At the RPBE//rev-vdW-DF2 level, the reaction Al(N(CH3)2)3Cl* → Al(N(CH3)2)2Cl* + N(CH3)2* on Al-terminated Al3Ta(110) (remark: this method puts whole depositions too far uphill) shows a ΔEr (each adsorbed species calculated separately) of -1.22 eV.
According to r2SCAN + Boltzmann transport with a constant mean free path, OsGe2 in C2/m, #12 (r²SCAN geometry, b < c < a setting) (remark: this method missed its lab check; its Fermi surface is small, so slight doping could change this greatly; it has a gap, or nearly one, in some functional, so may be no metal; a component's sign depends on the scattering that is assumed; the bands' parts of the mean Hall coefficient nearly cancel, so unequal scattering could change even its sign; so anisotropic that a polycrystal's value can lie far from the mean) has an orientationally averaged weak-field ordinary Hall coefficient at 295 K of -3.93 ×10⁻¹⁰ m³/C.
According to r²SCAN, an In atom (bonded to 6 O; to 7 O without the defect; 2.89 Å from the defect) at interstitial H (charge -1; as a hydroxyl; nearest metals In at 2.4 Å, In at 2.5 Å, Ga at 2.8 Å, In at 2.9 Å and In at 3.0 Å) in amorphous In-Ga oxide (In:Ga = 1:1) (remark: not checked against measurements; a learned potential made the glass; it may ionize in a larger cell; metals trap two of the electrons, and in HSE06 such forms are almost never as stable as charge +1; includes a lasting rearrangement of the glass; without the cell's charged background, about 0.2 eV higher per unit of positive charge; with the core hole its sign may differ) has an initial-state chemical shift of the In 1s binding energy from its mean in the defect-free film of 0.27 eV and an initial-state chemical shift of the In 1s XPS binding energy from the same atom's defect-free value of 0.05 eV.
At the DD-PBE0 level, an interstitial O2 molecule in a-InZnO with In:Zn = 1:1 (at a site beside a void where it rests at charge 0 as a triplet O2 molecule, with O bonded to Zn at 2.39 Å, and O bonded to Zn at 2.46 Å) (remark: a learned potential made the glass; not checked against measurements, and a related check on crystals missed; one site in one model; includes a lasting rearrangement of the glass) shows an effective correlation energy U_eff of 0.36 eV.
At the DD-RSH-CAM level, Cr_i in B-Ta2O5 (remark: a lower state may be missing; a charge may not be stable; this method missed its lab check on levels) shows an emission linewidth at 300 K for electron capture by the +4 charge state of 0.83 eV.
At the r2SCAN + T-matrix and Boltzmann transport level, Ca_In in InP (-1 charge state, 1 × 10²⁰ defects per cm³, excluding phonon scattering by free carriers) (remark: this method missed its lab check on dopants that give free carriers; the defect's scattering is probably a little low) shows a defect contribution to the mean phonon scattering rate at 0.5 THz of 0.16 ns⁻¹, a defect contribution to the mean phonon scattering rate at 1 THz of 4.0 ns⁻¹, a defect contribution to the mean phonon scattering rate at 1.5 THz of 52 ns⁻¹, a defect contribution to the mean phonon scattering rate at 2 THz of 49 ns⁻¹ and a defect contribution to the mean phonon scattering rate at 3 THz of 27 ns⁻¹.
At the r2SCAN on r2SCAN+rVV10 geometries level, an O atom (in C4H9O; bonded to C, and to Si of the surface) of reacted butanal (turned into C4H9O (with H from the slab, on Si)) on (2×1)-reconstructed Si(100) surface with each dimer atom capped by one H (surface concentration Γ = 0.85 nm⁻²) (remark: other products may be lower) shows an O Bader charge (ground state) of -1.39 e, an O Bader charge (core-hole state, incl. hole charge) of -0.81 e and an increase in the adsorbate's Bader electron population with the core hole (an overestimate of the charge transfer) of 0.21.
According to r2SCAN on r2SCAN+rVV10 geometries, one Ne atom in low-density a-SiO2 (deepest energy well in a single cell, centered 2.91 Å from the closest atom of the undisturbed matrix, with a closest contact of 2.93 Å between Ne and O) (remark: not checked against measurements; the glass is a bond-switching model) has a dissolution energy (referenced to the free gas, negative if favorable) of -0.05 eV.
According to r2SCAN+rVV10, wurtzite-type AlN with magnesium substituted on 16.7% and silicon on 16.7% of the cation sites ((0001) film, 0% epitaxial strain, one Al32Mg8Si8N48 SQS supercell) has a calculated density of 3.228 g/cm³, an effective polar optical phonon frequency in the plane normal to c of 654 cm^-1 and an effective polar phonon frequency for E ∥ c of 606 cm^-1.
According to B2GP-PLYP-D3(BJ)//ωB97X-D3(BJ), the gas-phase dissociative ionization e⁻ + Ga(NEt2)2 → Ga(NEt2) + NEt2⁺ (rearranged) + 2 e⁻ (remark: not checked against measurements) has a thermodynamic threshold (T = 0 K) of 6.15 eV.
At the r2SCAN+rVV10 level, the reaction Ga(CH3)2* + F* → GaF(CH3)2(g) at the added Ga atom (originally bonded to 6 F) on GaF3(01-12) surface with one added formula unit of GaF3 (simulation cell with a 2.01 nm² cross-section parallel to the surface) (remark: not checked against measurements; a state may be metastable) shows a desorption energy of the volatile etch product of 2.73 eV.
At the ωB97M-V//ωB97X-D3(BJ) level, the gas-phase DEA channel IrCl(NH2) + e⁻ → IrCl⁻ + NH2 (remark: not checked against measurements; a ground state's spin is unsure) shows a thermodynamic threshold (T = 0 K) of 1.61 eV.
At the rev-vdW-DF2 level, the elementary step Zn(C2H5)(acac)* → Zn(C2H5)* + acac* over the Rh(111) slab (acac: acetylacetonate) (remark: this method puts whole depositions too far uphill) shows a ΔEr (each adsorbed species calculated separately) of 0.02 eV.
At the r2SCAN+rVV10 level, Al_i in 2H-MoSe2 (remark: this charge state isn't settled) shows a Bader charge of the Al atom in charge state +3 of 2.22 e.
At the r²SCAN level, Ge (Fd-3m) doped with 1.56 at.% substitutional Ga (6.8×10²⁰ cm⁻³) (neutral dopants arranged periodically, fixed undoped r2SCAN cell, without spin-orbit interaction, Ec evaluated at L) (remark: not checked against measurements) shows a scattering potential of the dopant for valence band holes (product of cell volume and r.m.s. matrix element, wave vector change 0.55 Å⁻¹, 0.38 eV from the band edge) of 49 eV Å³.
According to PBEsol ΔSCF on HSE06 geometries, an O atom (bonded to 1 Si at 1.59 Å and 1 Al at 1.74 Å with an angle of 117°; 5.3 Å into the amorphous Al2SiO5 from the interface at the N face (000-1) of GaN) in a stack of Al2SiO5 on GaN(0001) (remark: atoms' shifts narrowly missed their lab check; one small model of the interface) has an O 1s core-level shift with respect to the mean binding energy in the a-Al2SiO5 interior of -0.91 eV, an initial-state ΔBE(O 1s) vs. mean line in the a-Al2SiO5 interior of -0.93 eV and a core-hole screening contribution to the O 1s shift with respect to the average line in the interior of the amorphous Al2SiO5 of 0.02 eV.
According to r²SCAN, P on N's site next to interstitial N in wurtzite GaN in P63mc (charge -1) has a Bader effective charge of an individual N atom at a distance of 3.0 Å from the defect center of -1.61 e, an average Bader charge of 2 N atoms 3.1 Å from the defect center of -1.60 e, an average Bader charge of 3 N atoms 3.2 Å from the defect center of -1.60 e, a Bader effective charge of an individual Ga atom at a distance of 3.4 Å from the defect center of 1.64 e, a Bader effective charge of an individual N atom at a distance of 3.6 Å from the defect center of -1.60 e and a Bader effective charge of an individual N atom at a distance of 3.7 Å from the defect center of -1.60 e.
At the optB86b-vdW on rev-vdW-DF2 geometries level, one H2 molecule on free-standing pristine monolayer 1H-TaS2 (remark: r2SCAN+rVV10 missed its lab check on the few such cases measured; the molecule can also react with the sheet) shows an Ead at the equilibrium physisorption distance (negative means bound) of -0.069 eV.
At the GGA-PBEsol level, purple plague (AuAl2) in Fm-3m shows a cell parameter a of 6.0027 Å. In experiments on it, a = 6 Å (face-centred cubic).
According to r2SCAN+rVV10, one H2 molecule in H-containing amorphous SiOCN (11 at.% H, simulated as Si40O40N18C10H14) (at one cell's bottleneck, in a ring of 8 Si, 1 C, 2 N and 5 O atoms, centred 2.15 Å from the nearest atom of the undisturbed glass, closest contact H to H 2.09 Å, at the transition state) (remark: the glass is a bond-switching model; the top is approximate, as no saddle converged) has a QTAIM charge of the molecule of 0.00 e, an intramolecular bond length of 0.743 Å, a largest single-atom displacement of the glass network of 0.10 Å and a strain energy of the glass network of 0.01 eV.
At the HSE level, Va_In in bixbyite In2O3 (charge +2, spin 3/2, on the In site with 6 O at a mean 2.19 Å, about C2 symmetry, nucleus: O with 3 In at 2.17 to 2.27 Å, with the most spin, mean of 2 alike) (remark: a lower, rearranged state exists; the state is in doubt; the ground state is unsure) shows a ¹⁷O isotropic hyperfine coupling constant of -16.0 MHz, a uniaxial hyperfine constant b of the oxygen-17 nucleus (A∥ = a + 2b) of -43.7 MHz, an eQV_zz/h at the ¹⁷O nucleus of -14.6 MHz, a quadrupolar asymmetry parameter ηQ of 0.18, a local spin population from Voronoi analysis of 0.913 electrons and a s contribution to the site's PAW-sphere spin magnetisation of 0.013 electrons.
At the RPBE level, MeSH adsorbed on Ru(0001), with a quarter layer of O in hcp hollows (2×2) (molecular adsorption, coverage 0.99 nm⁻²) shows a shortest S-Ru bond length between adsorbate and surface of 2.46 Å.
At the ωB97M-V//ωB97X-D3(BJ) level, gaseous IrCl2Br (name: bromodichloroiridium) (remark: a ground state's spin is unsure) shows an Ir(5d) character of the attached electron's orbital at the anion's equilibrium geometry of 69 %, a Cl(3p) character of the attached electron's orbital at the anion's equilibrium geometry of 19 %, a Br(4p) character of the attached electron's orbital at the anion's equilibrium geometry of 11 % and a root-mean-square (RMS) radius of the orbital occupied by the extra electron in the geometry-optimized anion of 1.7 Å.
At the binary-encounter-Bethe (BEB) theory on Hartree-Fock orbitals with an ωB97M-V threshold level, gaseous nPr (name: propyl radical) shows a maximum total electron ionization cross section σ_max of 8.28 Å².
At the PBEsol on HSE06 geometries level, an O vacancy (charge +2; 1.9 Å into the amorphous Al2O3 from the interface; nearest its centre are O at 1.8 Å, Al at 2.0 Å and O at 2.0 Å) in a stack of amorphous HfO2 on amorphous Al2O3 (remark: atoms' shifts narrowly missed their lab check; one small model of the interface; includes a wider rearrangement of the stack) shows an initial-state Hf 4f XPS shift produced by the defect at a single atomic site 2.5 Å from its center of 0.33 eV, an initial-state O 1s XPS shift produced by the defect at a single atomic site 2.6 Å from its center of 0.81 eV, an initial-state O 1s XPS shift produced by the defect at a single atomic site 2.8 Å from its center of 0.39 eV, an initial-state O 1s XPS shift produced by the defect at a single atomic site 3.0 Å from its center of 0.91 eV, an initial-state O 1s XPS shift produced by the defect at a single atomic site 3.1 Å from its center of 0.53 eV and an initial-state ΔBE(O 1s) due to the defect (single atom, lower ΔBE of 2 site types 3.4 Å from defect center) of 0.00 eV.
According to r²SCAN, an O vacancy holding one H in amorphous InGaZnO4 (charge +1, with H bonded to Zn at 1.80 Å, In at 1.92 Å, and 2.60 Å from the nearest O) (remark: a learned potential made the glass; this method's wavenumbers just missed their lab check) has a frequency of the highest harmonic H mode of 1320 cm^-1 and a Bader charge of H of -0.47 e.
According to PBE0-D3(BJ)//ωB97X-D3(BJ), the gas-phase dissociation Hf(NMe2)(OH) → Hf(OH) + NMe2 (remark: not checked against measurements) has a 0 K bond dissociation energy of 3.81 eV.
At the CCSD(T)//ωB97X-D3(BJ) level, the gas-phase dissociation Mo(O)EtCl → MoOCl + C2H5 (remark: not checked against measurements; some of this molecule's thresholds have a large triples correction; a ground state's spin is unsure) shows a 0 K bond dissociation energy of 2.70 eV.
According to ωB97M-V/SMD//B3LYP-D4, the aqueous cleavage of the Si-O bond of SiF3-OSiH3 (a cluster model of SiO2) by H2SO4 (3 further explicit waters, etchant at 1 mol/L, its parts already together, associative path) (remark: this method missed its lab check; in ωB97M-V/SMD it lies below a neighboring minimum, so is no barrier from that side) has a ΔG of TS1 for Si-O bond formation at 25 °C with respect to the separate reactants of 37.3 kJ/mol and a Gibbs free energy of the second transition state (H transfer) relative to the separated reactants at 25 °C of 59.8 kJ/mol.
At the scalar-relativistic r2SCAN level, the chromium–thallium neutral-atom pair in isolation (lowest-energy electronic state found) shows an energy of the next electron configuration found above the lowest at 2 Å separation of 0.16 eV, an energy of the next electron configuration found above the lowest at 2.2 Å separation of 0.03 eV, an energy of the next electron configuration found above the lowest at 2.4 Å separation of 0.10 eV and an energy of the next electron configuration found above the lowest at 2.6 Å separation of 0.23 eV.
According to r2SCAN+rVV10, tetragonal P42/nmc Hf0.5Zr0.5O2 with Gd substituting 6.25% of the cation sites and charge-compensating vacancies on 1.56% of the O sites (film constrained in plane to the (111) net of the polar phase, biaxially strained by -2%, own lowest-energy orientation, alloy modeled by one Hf15Zr15Gd2O63 SQS) (remark: the tetragonal cell is distorted, and is tetragonal only on average) has a volume/cation of 33.81 Å³ and an average in-plane normal stress, (σ1 + σ2)/2, tension positive of -1.7 GPa.
According to ωB97M-V//ωB97X-D3(BJ), the gas-phase DEA channel BCl(OH) + e⁻ → BCl + OH⁻ (remark: not checked against measurements) has a thermodynamic threshold (T = 0 K) of 2.82 eV.